First-principles data

formula, space group, theory, result
tetragonal SnPd6Ti, P4/mmm, DFT (r2SCAN), Bader volume averaged over Ti sites 9.6 Å3; Bader volume averaged over Pd sites 16.3 Å3; Bader volume averaged over Sn sites 15.6 Å3
triclinic Bi7Ba10Sb3O30, P-1, DFT (r2SCAN), Bader volume averaged over Ba sites 23.6 Å3; Bader volume averaged over Bi sites 15.2 Å3; Bader volume averaged over Sb sites 9.1 Å3; Bader volume averaged over O sites 14.4 Å3
orthorhombic GaZn2Ca2, Immm, DFT (r2SCAN), Bader volume averaged over Ca sites 15.6 Å3; Bader volume averaged over Zn sites 25.1 Å3; Bader volume averaged over Ga sites 29.8 Å3
hexagonal V5Si3B, P63/mcm, DFT (r2SCAN), Bader volume averaged over V sites 9.6 Å3; Bader volume averaged over Si sites 16.2 Å3; Bader volume averaged over B sites 10.3 Å3
monoclinic K3SiTe3, C2/m, r²SCAN+rVV10, Bader volume averaged over K sites 23.7 Å3; Bader volume averaged over Si sites 16.5 Å3; Bader volume averaged over Te sites 55.8 Å3
monoclinic In2NCl2, C2/m, r²SCAN+rVV10, Bader volume averaged over In sites 28.6 Å3; Bader volume averaged over N sites 16.9 Å3; Bader volume averaged over Cl sites 30.8 Å3
monoclinic C4H4BrCsN2O3, P21/c, r²SCAN+rVV10, Bader volume averaged over Cs sites 36.7 Å3; Bader volume averaged over C sites 5.8 Å3; Bader volume averaged over O sites 18.5 Å3; Bader volume averaged over N sites 14.0 Å3; Bader volume averaged over H sites 4.1 Å3; Bader volume averaged over Br sites 41.4 Å3
triclinic C18H36F6N4NiO6S4, P-1, r²SCAN+rVV10, Bader volume averaged over F sites 14.6 Å3
orthorhombic In5Ag2Ba, Immm, DFT (r2SCAN), Bader volume averaged over Ba sites 29.3 Å3; Bader volume averaged over Ag sites 24.0 Å3; Bader volume averaged over In sites 26.1 Å3
NH4FeMo2O8, Pnma, r²SCAN+U, Bader volume averaged over N sites 14.6 Å3; Bader volume averaged over H sites 2.6 Å3; Bader volume averaged over Fe sites 7.5 Å3; Bader volume averaged over Mo sites 10.8 Å3; Bader volume averaged over O sites 16.0 Å3
LaFe9Al4, I4/mcm, DFT (r2SCAN), Bader volume averaged over La sites 21.7 Å3; Bader volume averaged over Fe sites 15.7 Å3; Bader volume averaged over Al sites 9.8 Å3
orthorhombic Ga4NiCoSc2, Amm2, DFT (r2SCAN), Bader volume averaged over Sc sites 11.2 Å3; Bader volume averaged over Co sites 15.7 Å3; Bader volume averaged over Ni sites 15.8 Å3; Bader volume averaged over Ga sites 17.1 Å3